With PET-OMat-S (machine-learned potential), we obtain for a neutral Ir vacancy in Cs2IrOCl5 (Cmcm) (36-atom cell, from the pure elements) a formation energy of 4.42 eV.
Calculations on a Zr-for-Y substitution (site 1 of 2) in N₇Sc₄Y₃ (R-3m, rhombohedral) (1 in 9) with r²SCAN yield a substitution energy of -0.74 eV.